DFT results

ωB97M-V//PBE0-D3(BJ) predicts that gaseous Ga(iPr-fmd) (iPr-fmd: N,N'-diisopropylformamidinato) has a ground-state spin multiplicity of 1.
rev-vdW-DF2 predicts that the band of the symmetric Ge-H stretch of GeH3 bonded to Ge (2 modes per cell) at the reacting site after the step Ge2H6(g) → GeH3* + GeH3* (at neighbouring atoms of two dimers in one row (bare Ge and bare Ge)) on otherwise H-covered Si(001)-2×1 (2.4 nm² cell) (remark: the product may have lower forms) has an intensity-weighted mean harmonic frequency of 2036 cm-1.
r2SCAN+rVV10//rev-vdW-DF2 gives Al(CH₃)₃_ads + RuOF₄_ads → Al(CH₃)₃F_ads + RuOF₃_ads over Ru(0001) (remark: this method puts whole depositions too far uphill; a bond is so stretched that an adsorbate may be little more than its pieces; a pose with a barely broken bond is lower) a ΔE_rxn (species adsorbed separately) of -1.84 eV.
DFT (LDA) predicts that polar orthorhombic (Pca21) ZrO2 with Y on 6.25% of the cation sites, compensating vacancies on 1.56% of the O sites and uncompensated vacancies on 1.56% of the O sites (stress-free, one quasi-random Zr30Y2O62 cell, single domain, axis 1 the long one and 3 along the polarization as counted from fluorite) (remark: not checked against measurements) has a d33 piezoelectric coefficient of -4.5 pm/V, a d31 piezoelectric coefficient of 2.7 pm/V, a d32 piezoelectric coefficient of -3.2 pm/V, a d15 piezoelectric coefficient of 0.4 pm/V, a d24 piezoelectric coefficient of 11.0 pm/V and a substrate-clamped piezoelectric response d33,f along c of -4.70 pm/V.